Calculated properties

| formula | system | functional | remark | ECN of Sn | greatest distance of any Sn atom from its ideal site [Å] | mean zirconium–ligand distance [Å] | shortest bond distance involving zirconium [Å] | ECN of Zr | greatest distance of any Zr atom from its ideal site [Å] |
|---|---|---|---|---|---|---|---|---|---|
| perovskite BaZrO$_3$ with 2 Zr replaced by Sn in a supercell of 8 formula units | one quasirandom arrangement, vanishing stress tensor, sp. gr. P4/mmm | r2SCAN+rVV10 | not checked against measurements; its symmetry isn't settled | 6 | 0.00 | 2.092 | 2.081 | 6 | 0.00 |